Simulation summary

rev-vdW-DF2 run on Ni(CH3CH(CH3)NC(CH3)NC(CH3)CH3)/NiAl(100) (Al-terminated) finished: shortest Ni-Al distance (adsorbate Ni, surface Al) = 2.34 Å, nearest-neighbour distance from adsorbate Ni to surface Ni = 2.65 Å, shortest C-Al distance (adsorbate C, surface Al) = 2.08 Å, shortest N-Al distance (adsorbate N, surface Al) = 1.95 Å, maximum C–C bond distance in the adsorbate = 1.54 Å, maximum C-N bond length within the adsorbate = 1.50 Å